Computed values

DFT (r2SCAN) gives diffusion of the pair of substitutional Cu and a vacancy on Al sites along the Σ5 (210)[001] symmetric tilt grain boundary in L12 Al3Sc (remark: not checked against measurements) an E_seg relative to the same defect in bulk Al3Sc (negative = bound) of -1.51 eV.
rev-vdW-DF2 gives diffusion of the interstitial O along the coincidence interface of Al3Sc(111) with two sheets of graphene (matched at 3:16 surface cells, rotated by 30°, graphene strained by 1.8% and 1.8%) (remark: the same calculation in r2SCAN missed its lab check; an idealized interface) an E_seg relative to the same defect in bulk Al3Sc (negative = bound) of -1.42 eV.